the aqueous cleavage of the Si-O bond of SiF3-OSi(OH)F2 (a cluster model of SiO2) by H3PO4, 3 further explicit waters, etchant at 1 mol/L, associative path
functional: PBE0-D3(BJ)/SMD//B3LYP-D4
remark: this method missed its lab check
Gibbs energy ΔG of the 2nd intermediate (addition complex) relative to the infinitely separated reactants at 25 °C: 11.3 kJ/mol
G(product complex) − G(separated reactants) at 25 °C: 16.3 kJ/mol